Crystal & Space group & Theory & Remark & CBM effective mass [m_0] \\
\hline
Ca4PAsI2 & C2/m, #12 & DFT-PBE & doubtful & 0.48 \\